Computed values

## Ta2RuPt (Cmmm), -1.6% uniaxial strain along [001]
PBEsol+DMFT results
largest paramagnetic-state d-shell local moment at long times: 0.035 Bohr magnetons
largest instantaneous d-shell magnetic moment: 1.486 Bohr magnetons
quasiparticle mass renormalization: 1.027

## FeSi2 (#191)
r²SCAN results
DOS within ~0.2 eV of E_F: 0.460 states/eV per atom
⟨v_F⟩: 5.971 10⁵ m/s
electron spin polarization in an energy window around E_F: -34.52 %
maximum site-projected spin moment: 2.802 Bohr magnetons
structural energy difference relative to the Cmce form: 627.7 meV/atom

## hexagonal Ge2Bi2Te5 (#164), -0.8% equibiaxial strain in (0001)
r2SCAN+rVV10 results
direction-averaged hole mass m_h (harmonic mean): 0.132 mₑ
E_strain: 1.077 meV/atom
mean in-plane stress (negative in compression): -0.654 GPa

## Mg3MnO4 (Cmmm)
HSE06 results
magnetization M: 0.00 Bohr magnetons per atom